Task: estimate the MACE-MPA-0 (machine-learned potential) result for In3AlN4 [P3m1] (remark: doubtful: the cell and its end members may not have kept one structure).
Answer: enthalpy of mixing ΔH_mix from the P63mc end members AlN and InN 83.00 meV atom⁻¹